Within the study of a defect in DD-RSH-CAM (with r2SCAN's lattice and size correction), fluorine at an interstitial site in B-Ta₂O₅ in C2/c is found to have a donor ionisation energy E_C − E_D calculated with DD-RSH-CAM of 2.99 eV, an E_A − E_VBM of the defect (DD-RSH-CAM) of 2.72 eV and a min(E_T − E_V, E_C − E_T) for the deepest defect level in DD-RSH-CAM of 2.72 eV. Within the study of a defect in DD-RSH-CAM (with r2SCAN's lattice and size correction), beryllium at an interstitial site in tetragonal Al₂Zn₅S₈ in I4̄m2 is found to have a donor ionisation energy E_C − E_D calculated with DD-RSH-CAM of 0.51 eV and a min(E_T − E_V, E_C − E_T) for the deepest defect level in DD-RSH-CAM of 0.51 eV. Within the study of a defect in DD-RSH-CAM (with r2SCAN's lattice and size correction), a potassium-for-strontium substitution in orthorhombic ZnSrO₂ in Pnma is found to have a donor ionisation energy E_C − E_D calculated with DD-RSH-CAM of 4.10 eV, an E_A − E_VBM of the defect (DD-RSH-CAM) of 1.22 eV and a min(E_T − E_V, E_C − E_T) for the deepest defect level in DD-RSH-CAM of 1.22 eV. Mn on Hf's site in HfMo2O8 in P-31c was studied in the study of a defect in DD-RSH-CAM (with r2SCAN+rVV10's lattice and size correction), where its donor ionisation energy E_C − E_D calculated with DD-RSH-CAM equals 4.49 eV and its E_A − E_VBM of the defect (DD-RSH-CAM) equals 2.36 eV.